Al(iPr-amd)(C2H5)2* on NiAl(100), Al termination, iPr-amd: N,N'-diisopropylacetamidinate by rev-vdW-DF2 (remark: a bond is so stretched that an adsorbate may be little more than its pieces) => d(Al–N) in the adsorbate 2.03 Å
Al(iPr-amd)(C2H5) adsorbed on Al/Cu-terminated η2-CuAl(001) (axes b < c < a), iPr-amd: N,N'-diisopropylacetamidinate by rev-vdW-DF2 => d(Al–N) in the adsorbate 1.97 Å, longest intra-adsorbate C-N bond length 1.57 Å